Calculated properties

[rev-vdW-DF2] cleavage of HCl* to Cl* + H* on Mo(110) with a preadsorbed C adlayer of areal density 5.3 nm⁻², lateral cell area: 1.12 nm² (remark: this method missed its lab check on clean surfaces' barriers; the layer has a lower arrangement that the search missed; any barrier to entering the layer is left out; the saddle is mainly another motion than the bond's breaking): transition-state energy referenced to the vapour-phase reactant = -0.33 eV
[rev-vdW-DF2] the reaction Cu(hfac)2* → Cu(CF3C(O)CC(CF3)O)(hfac)* + H* on Al-terminated θ-CuAl2(001) precovered with 3.8 CH3 per nm², 1.83 nm² cell, hfac: hexafluoroacetylacetonate (remark: this method missed its lab check on clean surfaces' barriers; the surface itself rearranges; the search may have missed a lower arrangement of the layer): transition-state energy referenced to the vapour-phase reactant = -3.20 eV
[RPBE//rev-vdW-DF2] reaction Ir(acac)3* → Ir(acac)2* + acac* on Ir(111) precovered with 1.2 acac per nm², 1.61 nm² cell, acac: acetylacetonate (remark: the barrier may be far too high, as the path may not begin at the reactant's lowest pose; any barrier to entering the layer is left out; DFT didn't follow the whole path): transition-state energy referenced to the vapour-phase reactant = 4.19 eV
[RPBE//rev-vdW-DF2] SiI3CH3* → CH3* + SiI3* on TiSi2(021) (C49, Si-term., a < c < b) (remark: a lower path, on which other bonds change too, may exist; only an estimate, as no saddle converged): transition-state energy referenced to the vapour-phase reactant = 1.41 eV
[r2SCAN+rVV10//rev-vdW-DF2] HCN* decomposition into CH* and N* on ruthenium (0001) precovered with 9.8 CH nm⁻², lateral cell area: 1.02 nm² (remark: the same calculation in rev-vdW-DF2 missed its lab check on clean surfaces' barriers; any barrier to entering the layer is left out): transition-state energy referenced to the vapour-phase reactant = -0.73 eV
[r2SCAN+rVV10//rev-vdW-DF2] reaction H2* → 2 H* on Si-terminated tetragonal MoSi2(112) precovered with 16.9 F per nm², lateral cell area: 1.24 nm² (remark: the same calculation in rev-vdW-DF2 missed its lab check on clean surfaces' barriers; the barrier may be too high, as the path starts above the reactants' lowest state; the surface itself rearranges; the layer rearranges into a higher form than its reference, and a lower one may exist; may include a further rebuilding of the surface; the saddle is mainly another motion than the bond's breaking): transition-state energy referenced to the vapour-phase reactant = 1.18 eV
[RPBE//rev-vdW-DF2] the reaction CH3Cl* → CH3* + Cl* on Si-terminated PtSi(011) (axes b < a < c): transition-state energy referenced to the vapour-phase reactant = 0.80 eV
[optB88-vdW//rev-vdW-DF2] loss of one Cl atom from adsorbed SiCl2 to the Rh(111) surface, leaving SiCl* and Cl*, at a CO precoverage of 7.9 per nm², lateral cell area: 1.01 nm² (remark: the same calculation in rev-vdW-DF2 missed its lab check on clean surfaces' barriers; any barrier to entering the layer is left out): transition-state energy referenced to the vapour-phase reactant = -2.42 eV
[r2SCAN+rVV10//rev-vdW-DF2] the reaction SiCl3OC(CH3)(CHC(CH3)(O))* → acac* + SiCl3* on Si-terminated CoSi2(111), acac: acetylacetonate (remark: the same calculation in rev-vdW-DF2 missed its lab check; DFT didn't follow the whole path): transition-state energy referenced to the vapour-phase reactant = 0.07 eV
[optB88-vdW//rev-vdW-DF2] I transfer to the surface, SiI3OC(CH3)(CHC(CH3)(O))* → SiI2OC(CH3)(CHC(CH3)(O))* + I*, on Si-terminated NiSi2(111) (remark: the same calculation in rev-vdW-DF2 missed its lab check): transition-state energy referenced to the vapour-phase reactant = -1.71 eV
[RPBE//rev-vdW-DF2] elementary step SiI4* + * → SiI3* + I* on NbSi2(10-12) with Si termination (remark: it probably has a faster way to split): transition-state energy referenced to the vapour-phase reactant = 0.52 eV
[RPBE//rev-vdW-DF2] dissociation of adsorbed HCN into adsorbed CN and H on Cu(111): transition-state energy referenced to the vapour-phase reactant = 1.15 eV
[RPBE//rev-vdW-DF2] the reaction Al(CH3CH(CH2)CH3)2(Me-amd)* → Al(CH3CH(CH2)CH3)(Me-amd)* + CH3CH(CH2)CH3* on Al/Ni-terminated NiAl(110), Me-amd: N,N'-dimethylacetamidinate: transition-state energy referenced to the vapour-phase reactant = 0.99 eV
[r2SCAN+rVV10//rev-vdW-DF2] scission of chemisorbed Si2H6 into adsorbed SiH3SiH2 and adsorbed H on CsCl-type RuSi(110) with Ru/Si termination (remark: the same calculation in rev-vdW-DF2 missed its lab check; it probably has a faster way to split): transition-state energy referenced to the vapour-phase reactant = -2.54 eV
[RPBE//rev-vdW-DF2] reaction CH3CH2CH2CH3* → CH3CH2CH2CH2* + H* on Si-terminated ZrSi2(021) (axes c < a < b) (remark: the barrier may be too low, as DFT didn't follow the whole path): transition-state energy referenced to the vapour-phase reactant = 1.82 eV
[RPBE//rev-vdW-DF2] elementary step Si3H8* → SiH3SiH2SiH2* + H* on the Si-terminated (210) surface of TiSi (cell with b < c < a) (remark: it probably has a faster way to split): transition-state energy referenced to the vapour-phase reactant = -0.67 eV